| Crystal | Symmetry | Functional | rms atomic displacement of lanthanum per Cartesian direction at 0 K [Å] | rms atomic displacement of selenium per Cartesian direction at 0 K [Å] | rms atomic displacement of oxygen per Cartesian direction at 0 K [Å] | rms atomic displacement of fluorine per Cartesian direction at 0 K [Å] |
|---|---|---|---|---|---|---|
| LaSeO4F | C2/m, no. 12 | r2SCAN | 0.035 | 0.038 | 0.070 | 0.077 |